DFT results

Sr4Cu2O7 (P21/c) by r2SCAN+rVV10 → formation energy -2.26 eV per atom
U3K2Te4O18 (No. 2) by r2SCAN+rVV10 → formation energy -2.28 eV per atom
BaAg3Zn2 (Cmcm) by r2SCAN+rVV10 → formation energy -0.21 eV per atom
Zn2CdMgO4 (No. 6) by DFT (r2SCAN) → formation energy -1.81 eV per atom
In2Ag5 (No. 66) by DFT (r2SCAN) → formation energy -0.03 eV per atom
AlGaHf4C2 (No. 187) by DFT (LDA) → formation energy -0.78 eV per atom
Ga2MgAs2 (No. 166) by DFT (r2SCAN) → formation energy -0.42 eV per atom
In4CdSb4S (No. 8) by r2SCAN+rVV10 → formation energy -0.28 eV per atom
Ir4Cu3O12 (No. 204) by DFT (r2SCAN) → formation energy -0.79 eV per atom
Zn3Y2 (No. 63) by r2SCAN+rVV10 → formation energy -0.40 eV per atom
Ba4Ti3O10 (Cmce) by r2SCAN+rVV10 → formation energy -3.41 eV per atom
shandite-type Pb2Pd3S2 by DFT (r2SCAN) → formation energy -0.48 eV per atom
Ta2As4O11 (No. 2) by DFT (r2SCAN) → formation energy -1.98 eV per atom
Zn8GaO14B2H3 (No. 5) by r2SCANh → formation energy -1.71 eV per atom
pyrochlore Sn2Lu2O7 by HSEsol → formation energy -2.72 eV per atom
ReNb12Bi3O36 (No. 1) by DFT (r2SCAN) → formation energy -2.56 eV per atom
SnIn2Tm (No. 123) by DFT (r2SCAN) → formation energy -0.45 eV per atom
Ge3TeSe2 (No. 156) by HSEsol → formation energy -0.14 eV per atom
Sn4Ag3Se8 (No. 12) by DFT (r2SCAN) → formation energy -0.32 eV per atom
Al4CdAs4S (No. 160) by r2SCAN+rVV10 → formation energy -0.66 eV per atom
Y3Te2Se (No. 12) by r2SCAN+rVV10 → formation energy -1.71 eV per atom
YZnPO (R-3m) by r2SCAN+rVV10 → formation energy -2.11 eV per atom
ThCr2Si2-type Ni2LaAs2 by DFT (r2SCAN) → formation energy -0.90 eV per atom
Tc2FeSn3 (Cmmm) by DFT (r2SCAN) → formation energy 0.05 eV per atom
plattnerite (PbO2), spin-paired calculation by DFT (r2SCAN) → formation energy -0.96 eV per atom [experiment: PbO2 (tetragonal, P42/mnm): formation enthalpy = -0.9584 eV/atom (298 K)]
Ba2GeN (No. 62) by r2SCAN+rVV10 → formation energy -0.74 eV per atom
Mg4O5H2 (No. 164) by r2SCAN+rVV10 → formation energy -2.50 eV per atom
Cs2GeO2Se (No. 2) by r2SCAN+rVV10 → formation energy -1.67 eV per atom
theta-CuAl2 (I4/mcm) by revTPSS → formation energy -0.16 eV per atom [experiment: formation enthalpy = -9.75 kcal/mol, or -0.141 eV/atom (298 K)]
CdLi2GeS4 (No. 31) by DFT (r2SCAN) → formation energy -1.00 eV per atom
HfTi3N4 (Cmmm) by DFT (LDA) → formation energy -2.11 eV per atom
Sn2Ba3 (No. 148) by hybrid DFT (HSE06) → formation energy -0.68 eV per atom